Simulation summary

BiHf$_3$ (P4$_2$/n) by r²SCAN+rVV10 → energy of formation -0.12 eV per atom
MoO$_5$S (P$\bar{1}$) by r²SCAN+U → energy of formation -1.72 eV per atom
ReMo (P4$_2$/mmc) by DFT-r2SCAN → energy of formation 0.02 eV per atom
Ti$_3$TeO$_8$ (P2/c) by DFT-HSE06 → energy of formation -2.57 eV per atom
GaScO$_3$ (R3m) by DFT-r2SCAN → energy of formation -2.94 eV per atom
CaH$_2$ (Fm$\bar{3}$m) by HSE06+D3 → energy of formation -0.66 eV per atom [experiment: CaH2 (orthorhombic, C29 type, Pnma): formation enthalpy -45.1 kcal/mol]
Sn$_4$AlInNa$_2$ (C2) by DFT-r2SCAN → energy of formation -0.18 eV per atom
Na$_2$SO$_3$ (P$\bar{3}$) by HSE06+D3 → energy of formation -1.82 eV per atom [experiment: formation enthalpy -1123 kJ/mol (298.15 K)]